Computed values

DFT-PBEsol run on rhombohedral Ta2RuCoSi2 [R-3m, rhombohedral] (remark: without LO-TO splitting) finished: ω_max(Γ) = 330 cm^-1
rev-vdW-DF2 run on monoclinic Ge2Sb4SeTe7 [Pm, monoclinic], I substituting for Te (site 2 of 7), 1 in 14 finished: substitution energy E_sub = 0.02 eV
hybrid DFT (HSE06) run on monoclinic Hf3TiNi4Ga2Bi2 [C2, monoclinic] finished: density = 10.75 g cm⁻³, ⟨dNN⟩ = 2.506 Å, cell length a = 8.420 Å, unit cell dimension b = 11.91 Å, length of lattice vector c = 5.955 Å, β angle of the conventional unit cell = 134.6 °
CAM-B3LYP run on SrVSi2O7 [P21/m], Al substituting for V, 1 in 4 finished: calculated widest gap in the density of states around EF = 4.686 eV, calculated energy gap between occupied and unoccupied states = 3.011 eV, M_tot per cell = 2 μB, maximum site-projected spin moment = 0.774 μB
rev-vdW-DF2 run on Cd3Zn3S4Se2 [P-4m2], neutral Cd-on-Zn antisite (next to 2 S and 2 Se), 24-atom cell, from the pure elements (remark: doubtful: it includes the strain energy of another functional's geometry) finished: ΔEf = 0.42 eV
optB88-vdW run on trigonal Sn4S3Se5 [P3m1, trigonal], P substituting for Se (site 2 of 5), 1 in 15 (remark: doubtful) finished: calculated widest gap in the density of states around EF = 0.335 eV
DFT (r2SCAN) run on HfPtSi [Pnma], Ag substituting for Hf, 1 in 8 finished: substitution energy E_sub = 3.26 eV
r2SCAN+D3(BJ)-ATM run on monoclinic La6CO5(0 1 0) surface [C2/m, monoclinic], 10.9 Å film finished: density of states N(E) averaged over approximately EF ± 0.2 eV = 0.601 states/eV per atom
DFT (r2SCAN) run on cubic LaCu5 [F-43m, cubic], neutral vacant Cu site (16-fold site), 24-atom cell finished: average outward breathing displacement of the defect's nearest neighbours = 0.035 Å, greatest distance moved by any host atom = 0.067 Å
hybrid DFT (HSE06) run on rhombohedral RaMoF6 [R-3m, rhombohedral], S substituting for F, 1 in 18 (remark: doubtful: the cell isn't fully relaxed) finished: calculated widest gap in the density of states around EF = 2.152 eV, calculated energy gap between occupied and unoccupied states = 2.152 eV, M_tot per cell = 5 μB, maximum site-projected spin moment = 1.256 μB
SG4 run on orthorhombic Cu2HgGeS2Te2(1 1 0) surface [Fmm2, orthorhombic], 11.6 Å film (remark: doubtful: it includes the strain energy of another functional's geometry) finished: γ_surf = 0.34 J/m2
DFT-PBEsol run on trigonal HfTi4NbN6 [P3m1, trigonal], Bi substituting for Ti (site 1 of 4), 1 in 16 finished: density of states N(E) averaged over approximately EF ± 0.4 eV = 0.411 states/eV per atom